DFT results

formula; space group; case; functional; remark; result; measured
Nb2W2CN3; P3m1; Bi substituting for W (site 1 of 4), 8.33% Bi; SCAN+rVV10; -; density of states within about 0.4 eV of the Fermi level 0.262 states/eV per atom; -
Nb4Mo3Rh; Pmmm; Mn on the Mo site (Mn_{Mo}) (14-fold site), 1 in every 12 substituted; r²SCAN; -; "lattice constant a 3.212 Å; lattice constant b 4.535 Å; lattice constant c 8.981 Å; mean distance from the doped site to its 14 nearest neighbours 2.927 Å; change in volume per atom -0.851 %"; -
In2S3; R-3c; (11-20) surface, 13.1 Å film; HSE06; -; ionization potential 6.87 eV; -
MgCdHgS3; Cm; neutral antisite Cd on the Mg sublattice (Cd_{Mg}) (site 2 of 2), 24-atom supercell, elemental reference states; PET-OMat-S (machine-learned potential); -; formation energy 1.54 eV; -
Bi3InSb2Te9; Cm; isolated sheet, 1-layer-thick film; rVV10; -; formation energy -0.10 eV/atom; -
TiTa5; P21/m; -; HSE06; -; density of states within about 0.4 eV of the Fermi level 1.135 states/eV per atom; -
CoCu2Al; -; film with its surfaces parallel to the (11-20) planes, ~8 Å thick; r²SCAN; doubtful; work function 4.41 eV; -
Zr2Pt3Si4; Cmce; (110) surface, 7.6 Å film; LDA; -; density of states within about 0.2 eV of the Fermi level 0.405 states/eV per atom; -
MnCdAl4O8; F-43m; -; PBEsol+DMFT; -; "largest lasting moment of a d shell in the paramagnet 4.838 μB; largest instantaneous moment of a d shell 4.854 μB"; -
B-V2O5; C2/c; Co substituting for V, 1 in 8; PBEsol; -; "calculated widest gap near the Fermi level 0.232 eV; calculated gap between filled and empty levels 0.232 eV"; undoped V2O5 (orthorhombic, Pmmn): optical gap = 2.2 eV (single crystal, optical absorption edge)
MgLaNi2P2; P-3m1; Zn substituting for Mg, 1 in 4; r²SCAN; -; "lattice constant a 3.976 Å; lattice constant c 6.949 Å; mean distance from the doped site to its 12 nearest neighbours 2.620 Å; change in volume per atom -0.923 %"; -
HfTa2Te6; C2/m; isolated sheet, 1-layer-thick film; r2SCAN+D3(BJ); -; calculated band gap 0.00 eV; -
Sc3ZnAl3Ge2; P31m; Ga substituting for Ge, 1 in 6; SCAN+rVV10; -; density of states within about 0.4 eV of the Fermi level 0.463 states/eV per atom; -
K2Al2O3F2; C2/m; P substituting for O (4-fold site), 1 in 12; HSE06; -; substitution energy 6.41 eV; -
NiCuF6; R-3; (11-20)-oriented surface, 4.9-Å-thick slab; r2SCAN+rVV10; -; electron affinity 8.61 eV; -
KNa2Au3P2; R-3m; -; r2SCANh; -; volume 23.1 Å³/atom; -
Mn4GaGe3; R3; neutral Ge vacancy, 32-atom cell, from the pure elements; PBEsol; -; formation energy 2.66 eV; -
HgGeSe; P21/m; (100)-oriented surface, 7.9-Å-thick slab; HSE06; -; calculated band gap 0.99 eV; -
Ag4ZnIn2; C2/m; (100) surface, 17.4 Å film; HSE06; -; density of states within about 0.2 eV of the Fermi level 0.265 states/eV per atom; -
LiIrPb2O6; R3; Bi on the Pb site (Bi_{Pb}) (site 2 of 2), 1 in every 8 substituted; AM05; -; density of states within about 0.4 eV of the Fermi level 0.381 states/eV per atom; -
Po6Bi5AsSe3; Cm; -; r2SCAN+D3(BJ); -; volume 33.3 Å³/atom; -
Lu2S2Te; Immm; Cl substituting for S, 1 in 10; LDA; doubtful: it includes the strain energy of another functional's geometry; substitution energy 0.51 eV; -
VMnFeGa; F-43m; (110) surface, 6.0 Å film; PBEsol+DMFT; -; "largest lasting moment of a d shell in the paramagnet 3.547 μB; largest instantaneous moment of a d shell 3.692 μB"; -
Gd2Ti2O7; Fd-3m; Zr substituting for Gd, 1 in 8; PBEsol; -; "net spin moment of the cell 48 μB; largest spin moment on one atom 6.815 μB"; -
ordered Ba2Si0.5Ge0.5; R-3m; -; PBEsol; -; "elastic constant C44 14.51 GPa; Poisson's ratio (Hill average) 0.299; longitudinal speed of sound in a polycrystal 2.882 km/s; transverse speed of sound in a polycrystal 1.543 km/s; elastic Debye temperature 149.8 K"; -
VCrPd14; P4/mmm; -; r²SCAN; -; "density of states within about 0.4 eV of the Fermi level 1.186 states/eV per atom; spin polarisation near the Fermi level 29.08 %; largest spin moment on one atom 3.341 μB"; -
VSCl; C2/m; -; r2SCAN+D3(BJ); -; "lattice constant a 11.88 Å; lattice constant b 3.243 Å; lattice constant c 5.714 Å; density 3.596 g/cm³; mean distance to the nearest neighbour 2.335 Å; β of the conventional cell 96.41 °"; -
EuHBr; P4/nmm; (100)-oriented surface, 4.1-Å-thick slab; PBEsol+SOC; -; ionization potential 3.12 eV; -
LaInAl; Pnma; neutral vacant In site (Va_{In}), 24-atom supercell, elemental reference states; r²SCAN; -; formation energy 2.02 eV; -
CaZnAsCl; -; isolated sheet; PBEsol; -; electron affinity 3.94 eV; -
Na3MgHP2O8; P-1; neutral vacant Na site (Va_{Na}) (3-fold site), 45-atom simulation cell; DD-r2SCANH; -; "calculated widest gap near the Fermi level 7.151 eV; calculated gap between filled and empty levels 2.017 eV; net spin moment of the cell 1 μB; largest spin moment on one atom 0.376 μB"; -
MgSc2Sn; P4/mmm; neutral vacant Mg site (Va_{Mg}), 32-atom simulation cell; r²SCAN; -; "mean outward shift of the defect site's first shell of neighbours -0.043 Å; largest shift of a host atom 0.089 Å"; -